Calculated properties

formula	symmetry	case	theory	remark	overall reaction energy per atom removed [eV]
bare MgO(100) surface	-	reaction Mg* + 2 Hacnac(g) → Mg vacancy holding 2 H + Mg(acnac)2(g) (acnac = 4-iminopent-2-en-2-olate) at a top Mg atom (originally bonded to 5 O), 1.41 nm² surface cell	RPBE//r2SCAN+rVV10	r2SCAN+rVV10 missed its lab check on which materials etch	0.56
bare wurtzite ZnO(10-10)	-	reaction Zn* + 2 HCl(g) + PMe3(g) → Zn vacancy holding 2 H + ZnCl2(PMe3)(g) at a top Zn atom (originally bonded to 3 O), 1.34 nm² cell	RPBE//r2SCAN+rVV10	not checked against measurements	-2.34
bulk-phase Co	P63/mmc	etch reaction Co(s) + 2 Hacac(g) → Co(acac)2(g) + H2(g)	r2SCAN+rVV10	another spin state is close in energy	0.33
CoCl2 (10-14) with one CoCl2 unit added	-	reaction Co* + 2 Cl* + 2 pyridine(g) → CoCl2(py)2(g) (py = pyridine) at the added Co atom (originally bonded to 4 Cl), 1.49 nm² surface cell	RPBE//r2SCAN+rVV10	not checked against measurements; its electronic state is in doubt	-1.39
LaF3(0001)	-	reaction La* + 3 F* + 2 HCOOH(g) → La vacancy + LaF(HCOO)2(g) + 2 HF(g) at a top La atom (originally bonded to 9 F), 1.33 nm² surface cell	HSE06-D3(BJ)//r2SCAN+rVV10	r2SCAN+rVV10 missed its lab check on which materials etch	5.56
bulk ZnF2	P42/mnm	etch reaction ZnF2(s) + Hhfac(g) → ZnF(hfac)(g) + HF(g)	RPBE//r2SCAN+rVV10	only r2SCAN+rVV10 has a lab check's verdict	1.03
bulk CaF2	Fm-3m	etch reaction CaF2(s) + Hhfac(g) → CaF(hfac)(g) + HF(g)	HSE06-D3(BJ)//r2SCAN+rVV10	only r2SCAN+rVV10 has a lab check's verdict	3.68
(111) surface of iridium with one adatom	-	reaction Ir* + 3 Hacac(g) → Ir(acac)3(g) + 1.5 H2(g) at the added Ir atom (originally bonded to 3 Ir), 1.59 nm² surface cell	r2SCAN+rVV10	not checked against measurements	-0.87
β-ZrF4(100)	-	reaction Zr* + 4 F* + Al(CH3)3(g) → Zr vacancy + ZrF3(CH3)(g) + AlF(CH3)2(g) at a top Zr atom (originally bonded to 6 F), 1.54 nm² cell	HSE06-D3(BJ)//r2SCAN+rVV10	r2SCAN+rVV10 missed its lab check on which materials etch	3.32
SrF2(111)	-	reaction Sr* + 2 F* + 2 H2(g) → Sr vacancy + SrH2(g) + 2 HF(g) at a top Sr atom (originally bonded to 7 F), 1.29 nm² cell	ωB97M-V//r2SCAN+rVV10	r2SCAN+rVV10 missed its lab check on which materials etch	11.25
bulk solid BaF2	Fm-3m	etch reaction BaF2(s) + CH4(g) → BaF(CH3)(g) + HF(g)	rev-vdW-DF2//r2SCAN+rVV10	only r2SCAN+rVV10 has a lab check's verdict	6.53
α-AlF3(01-12) decorated with a single added AlF3 unit	-	reaction Al* + 3 F* + 3 Hhfac(g) → Al(hfac)3(g) + 3 HF(g) at the added Al atom (originally bonded to 5 F), 1.92 nm² surface cell	r2SCAN+rVV10	this method missed its lab check on which materials etch	1.96
non-crystalline HfF4	-	reaction Hf* + 4 F* + HCOOH(g) → Hf vacancy + HfF3(HCOO)(g) + HF(g) at a top Hf atom (originally bonded to 6 F), 1.39 nm² surface cell	ωB97M-V//r2SCAN+rVV10	r2SCAN+rVV10 missed its lab check on which materials etch; one site of one small amorphous model	3.21
chlorinated monoclinic HfO2(-111), with 9.2 Cl per nm²	-	reaction Hf* + 4 Cl* + 3 Hacac(g) → Hf vacancy + HfCl(acac)3(g) + 3 HCl(g) at a top Hf atom (originally bonded to 4 O and 3 Cl), 1.31 nm² cell	HSE06-D3(BJ)//r2SCAN+rVV10	r2SCAN+rVV10 missed its lab check on which materials etch; includes the strain of a crowded layer; may include a rearrangement of the surface	1.21
F-terminated α-Al2O3(0001) (15.3 F/nm²)	-	reaction Al* + 3 F* + 2 HI(g) → Al vacancy + AlFI2(g) + 2 HF(g) at a top Al atom (originally bonded to 3 O and 3 F), 1.37 nm² surface cell	RPBE//r2SCAN+rVV10	r2SCAN+rVV10 missed its lab check on which materials etch	3.00
MnCl2(10-14)	-	reaction Mn* + 2 Cl* + TMEDA(g) → Mn vacancy + MnCl2(TMEDA)(g) (TMEDA = tetramethylethylenediamine) at a top Mn atom (originally bonded to 5 Cl), 1.58 nm² cell	rev-vdW-DF2//r2SCAN+rVV10	not checked against measurements	0.45